When a neutral germanium-site vacancy (VGe) (site 11 of 11) in Ge11 Sn1 (Pm) (24-atom cell, Sn-rich) is calculated with r2SCAN, the ΔE_f is 2.61 eV.

We ran r2SCAN on a neutral calcium-site vacancy (VCa) (9-fold site) in Bi5 Ca8 S1 (I-4) (28-atom cell, from the pure elements) and found that its ΔE_f is 2.47 eV.

When a neutral Sc-on-In antisite in ScIrCoIn (F-43m) (32-atom cell, from the pure elements) is calculated with PET-MAD-S 1.6 (machine-learned potential), the ΔE_f is -0.91 eV.

When a neutral magnesium-site vacancy (VMg) (site 3 of 3) in Mg3 N4 Sn1 Sr1 (Cm) (27-atom cell, from the pure elements) is calculated with r2SCAN, the ΔE_f is 6.06 eV.

When a neutral lanthanum-site vacancy (VLa) (site 4 of 5) in Ag1 Al3 La12 (P4/mmm) (32-atom cell, from the pure elements) is calculated with r2SCAN+rVV10+SOC (remark: doubtful: it includes the strain energy of another functional's geometry), the ΔE_f is 0.84 eV.

When a neutral Rh-on-Zr antisite in ZrRhAl5 (P4/mmm) (28-atom cell, from the pure elements) is calculated with PBEsol, the ΔE_f is 1.10 eV.

We ran LDA on a neutral silver-site vacancy (VAg) (site 3 of 4) in Ag7 Al1 (P4/mmm) (32-atom cell, Ag-rich) (remark: doubtful: it includes the strain energy of another functional's geometry) and found that its ΔE_f is 1.23 eV.

We ran HSE06 on a neutral P vacancy (site 6 of 8) in InGa2Al5P8 (Pm) (32-atom cell, from the pure elements) (remark: doubtful: it includes the strain energy of another functional's geometry) and found that its ΔE_f is 4.65 eV.

We ran vdW-DF-cx on a neutral aluminum-site vacancy (VAl) in Al1 Pt7 (Fm-3m) (32-atom cell, Al-rich) (remark: doubtful: it includes the strain energy of another functional's geometry) and found that its ΔE_f is 3.30 eV.

We ran OFR2 on a neutral molybdenum-site vacancy (VMo) in Mo1 Nb1 Ta1 W1 (F-43m) (32-atom cell, from the pure elements) (remark: doubtful: it includes the strain energy of another functional's geometry) and found that its ΔE_f is 3.31 eV.

We ran PBEsol on a neutral carbon-site vacancy (VC) in C4 Hg1 N4 Se4 Zn1 (P1) (28-atom cell, from the pure elements) (remark: doubtful: it relaxed to a cell whose proportions differ from the given one's by over 8%) and found that its ΔE_f is 1.96 eV.

When a neutral Pd vacancy (14-fold site) in Pd3Ni3Ag2Sn4 (P2/m) (24-atom cell, from the pure elements) is calculated with r2SCAN, the ΔE_f is 0.80 eV.

When a neutral silicon-site vacancy (VSi) (site 1 of 7) in C1 Si13 (Imm2) (28-atom cell, C-rich) is calculated with LDA (remark: doubtful: it includes the strain energy of another functional's geometry), the ΔE_f is 2.63 eV.

We ran PBEsol on a neutral Sr vacancy (8-fold site) in Sr4Mg3Al (P4/mmm) (32-atom cell, from the pure elements) and found that its ΔE_f is 1.36 eV.

We ran PBEsol on a neutral oxygen-site vacancy (VO) in rhombohedral Ba2BiTaO6 (40-atom cell, from the pure elements) (remark: doubtful) and found that its ΔE_f is 4.25 eV.

We ran r2SCAN on a neutral oxygen-site vacancy (VO) (site 4 of 4) in hafnium titanate (P2_1) (24-atom cell, from the pure elements) and found that its ΔE_f is 5.59 eV.

We ran SevenNet-0+D3(BJ) (machine-learned potential) on neutral lithium in an interstitial position (Li_i) in cubic STO (40-atom cell, from the pure elements) (remark: doubtful: the cell's symmetry or starting geometry may have kept it from a lower structure) and found that its ΔE_f is 0.66 eV.

We ran r2SCAN on a neutral nickel-site vacancy (VNi) (12-fold site) in dinickel silicide (Pmmn) (36-atom cell, Si-rich) and found that its ΔE_f is 0.24 eV.

When a neutral barium-site vacancy (VBa) (next to 2 Al and 10 Ga) in Al1 Ba2 Ga3 (Fmmm) (24-atom cell, from the pure elements) is calculated with r2SCAN+SOC (remark: doubtful: it includes the strain energy of another functional's geometry), the ΔE_f is 3.31 eV.

When neutral copper in an interstitial position (Cu_i) in Cd10 S1 Se5 Te4 (P1) (40-atom cell, from the pure elements) is calculated with optB88-vdW (remark: doubtful: it includes the strain energy of another functional's geometry), the ΔE_f is 1.80 eV.

When a neutral germanium-site vacancy (VGe) (site 2 of 7) in Ge7 Si3 (Cm) (30-atom cell, Si-rich) is calculated with r2SCAN, the ΔE_f is 3.31 eV.

We ran HSE06 on a neutral tantalum-site vacancy (VTa) (site 2 of 5) in C8 Hf1 Ta7 (P2/m) (32-atom cell, from the pure elements) (remark: doubtful: it includes the strain energy of another functional's geometry) and found that its ΔE_f is 4.58 eV.

We ran optB88-vdW on a neutral calcium-site vacancy (VCa) (site 1 of 2) in Au2 Ca2 P1 Sb1 (P3m1) (24-atom cell, from the pure elements) (remark: doubtful: it includes the strain energy of another functional's geometry) and found that its ΔE_f is 2.51 eV.

When a neutral gold-site vacancy (VAu) (site 1 of 5) in Au15 Pt1 (P-6m2) (32-atom cell, Pt-rich) is calculated with HSE06 (remark: doubtful: it includes the strain energy of another functional's geometry), the ΔE_f is 0.37 eV.